First-principles data

Compound  Symmetry  System  Functional  Result
Mo₄TaW₃  Pmmm  -  LDA  atomic volume 15.4 Å^3/atom
Ca₃S₂Se  P3̄m1  -2.4% biaxial strain in the (10-10) plane  r2SCANh  calculated bandgap energy 3.04 eV